Calculations on a randomly mixed alloy of GaTe1−xSx (x = 0.5) (P63/mmc) with r²SCAN+rVV10 yield a mean atomic volume of 26.4 Å³ per atom.
Calculations on a randomly mixed alloy of AuAlIn (Fm-3m) with DFT-r2SCAN yield a mean atomic volume of 20.7 Å³ per atom.
With r²SCAN+rVV10, we obtain for a random alloy of CdTe0.743S0.257 (F-43m) a mean atomic volume of 31.8 Å³ per atom.
Calculations on a randomly mixed alloy of MoxW1−xO3 (x = 0.5) (P21/c) with DFT-r2SCAN yield a mean atomic volume of 13.4 Å³ per atom.
Calculations on a randomly mixed alloy of (LaxGd1−x)2O3 (x = 0.875) (P-3m1) with DFT-r2SCAN yield a mean atomic volume of 16.1 Å³ per atom.
With r²SCAN+U, we obtain for a randomly mixed alloy of NixMg1−xMoO4 (x = 0.125) (P2/c) a mean atomic volume of 10.8 Å³ per atom.
With r²SCAN+U, we obtain for a random alloy of MgV0.5Al1.5O4 (I41/amd) a mean atomic volume of 9.8 Å³ per atom.
With DFT-r2SCAN, we obtain for CaRu2As2 (I4/mmm) a mean atomic volume of 18.1 Å³ per atom.
Calculations on a randomly mixed alloy of SnxCr1−xSe2 (x = 0.762) (P-3m1) with r²SCAN+rVV10 yield a mean atomic volume of 24.4 Å³ per atom.
Calculations on a random alloy of CaZn1.2Pt3.8 (P6/mmm) with DFT-r2SCAN yield a mean atomic volume of 17.8 Å³ per atom.
Calculations on a randomly mixed alloy of PbxTi1−xO2 (x = 0.5) (P42/mnm) with DFT-r2SCAN yield a mean atomic volume of 12.2 Å³ per atom.
With DFT-r2SCAN, we obtain for a randomly mixed alloy of TixZr1−xB2 (x = 0.75) (P6/mmm) a mean atomic volume of 9.0 Å³ per atom.